monoclinic (P21/c) ZrO2 with Lu on 3.12% of the cation sites and Nb on 3.12% of the cation sites, stress-free, one quasi-random Zr30LuNbO64 cell; r²SCAN+rVV10; crystal density: 5.973 g/cm³; effective frequency of the polar lattice vibrations: 346 1/cm
hexagonal Ti (#194), randomly located nitrogen interstitial defects (N_i), concentration of 12.0 per 100 host sites; PBEsol; crystal density: 4.78 g/cm³; ΔV/V_0 vs. the defect-free crystal with equal site count (uncertainty ≥ 0.5 percentage points): 3.0 %
a-Rh80N20, liquid-quenched; PBEsol (remark: some light atoms bonded to each other; a learned potential made the glass); volumetric mass density: 10.9 g/cm³
monoclinic (P21/c) HfO2 with Gd on 6.25% of the cation sites and compensating vacancies on 1.56% of the O sites, clamped to the polar phase's (001) plane at +1% biaxial strain, in its own lowest orientation, one quasi-random Hf30Gd2O63 cell; r²SCAN+rVV10; crystal density: 9.915 g/cm³; effective frequency of the polar lattice vibrations: 333 1/cm
polar orthorhombic (Pca21) Hf0.5Zr0.5O2 with In on 3.12% of the cation sites and Ta on 3.12% of the cation sites, stress-free, one quasi-random Hf15Zr15InTaO64 cell; r²SCAN+rVV10; crystal density: 8.318 g/cm³; effective frequency of the polar lattice vibrations: 308 1/cm
Ca-doped tetragonal (P42/nmc) HfO2 with Ca on 3.12% of cation sites and compensating vacancies on 1.56% of O sites, epitaxial constraint: polar phase (001), biaxial strain -1%, orientation of lowest energy for this phase, 1 SQS, Hf31CaO63; r²SCAN+rVV10; crystal density: 10.438 g/cm³; effective frequency of the polar lattice vibrations: 162 1/cm
gallium-doped wurtzite Al0.67Sc0.33N (16.7% of cation sites), (0001)-oriented film at -2% biaxial strain, single Al24Sc16Ga8N48 special quasirandom structure; r²SCAN+rVV10; crystal density: 3.913 g/cm³; effective IR-active phonon frequency for E ⊥ c: 612 1/cm; effective polar phonon frequency along c: 528 1/cm
yttrium-doped wurtzite AlN (8.33% of cation sites), (0001)-oriented film at -3% biaxial strain, single Al44Y4N48 special quasirandom structure; r²SCAN+rVV10; crystal density: 3.662 g/cm³; effective IR-active phonon frequency for E ⊥ c: 673 1/cm; effective polar phonon frequency along c: 612 1/cm